Computed values

DFT-PBEsol predicts that fluorite-type PtSn2 has a N(E) within ~0.2 eV of EF of 0.348 states/eV per atom and an average vF of 8.784 10⁵ m/s.